Task: estimate the DFT-PBEsol result for Nb2WO8 in Cm.
Answer: mean distance d_avg of the 2 nearest atoms from the Nb site 1.853 Å